First-principles data

Task: estimate the r2SCAN+rVV10 result for (Be, Si)-codoped w-AlN with Be on 4.17% and Si on 4.17% of cation sites (relaxed lattice parameters and positions (zero stress), one Al₄₄Be₂Si₂N₄₈ SQS, no configurational averaging).
Answer: static permittivity perpendicular to c (at fixed strain) 7.94 and static permittivity along c (at fixed strain) 9.35

Task: estimate the r2SCAN+rVV10 result for Fe-doped wurtzite AlN with Fe on 16.7% of cation sites (relaxed lattice parameters and positions (zero stress), one Al₄₀Fe₈N₄₈ SQS, no configurational averaging) (remark: an electronic state is unsure).
Answer: static permittivity perpendicular to c (at fixed strain) 8.78 and static permittivity along c (at fixed strain) 10.40

Q: What does HSE06 hybrid DFT give for (Mg, Ti)-codoped w-GaN with Mg on 8.33% and Ti on 8.33% of cation sites (relaxed lattice parameters and positions (zero stress), one Ga₄₀Mg₄Ti₄N₄₈ SQS, no configurational averaging) (remark: not checked against measurements)?
A: The static permittivity perpendicular to c (at fixed strain) is 9.92 and the static permittivity along c (at fixed strain) is 11.61.

Q: What does r2SCAN+rVV10 give for Sc-doped wurtzite GaN with Sc on 25% of cation sites ((0001) film, +2% biaxial strain, one Ga₃₆Sc₁₂N₄₈ SQS) (remark: not checked against measurements)?
A: The static permittivity perpendicular to c (at fixed strain) is 10.91 and the static permittivity along c (at fixed strain) is 13.70.

Task: estimate the r2SCAN+rVV10 result for (Mg, W)-codoped w-AlN with Mg on 25% and W on 8.33% of cation sites (relaxed lattice parameters and positions (zero stress), one Al₃₂Mg₁₂W₄N₄₈ SQS, no configurational averaging).
Answer: static permittivity perpendicular to c (at fixed strain) 9.41 and static permittivity along c (at fixed strain) 11.45

Q: What does r2SCAN meta-GGA give for La-doped wurtzite GaN with La on 33.3% of cation sites ((0001) film, 0% biaxial strain, one Ga₃₂La₁₆N₄₈ SQS) (remark: not checked against measurements)?
A: The static permittivity perpendicular to c (at fixed strain) is 17.29 and the static permittivity along c (at fixed strain) is 20.06.

Q: What does r2SCAN meta-GGA give for wurtzite Al0.75Sc0.25N with Ga on 8.33% of the cation sites ((0001) film at +2% biaxial strain, one quasi-random Al32Sc12Ga4N48 cell) (remark: not checked against measurements)?
A: The static permittivity perpendicular to c (at fixed strain) is 9.59 and the static permittivity along c (at fixed strain) is 13.31.

Task: estimate the HSE06 hybrid DFT result for hexagonal wurtzite Al₀.₆₇Sc₀.₃₃N with 4.17% anion-site P doping (relaxed lattice parameters and positions (zero stress), one Al₃₂Sc₁₆P₂N₄₆ SQS, no configurational averaging).
Answer: static permittivity perpendicular to c (at fixed strain) 9.65 and static permittivity along c (at fixed strain) 12.68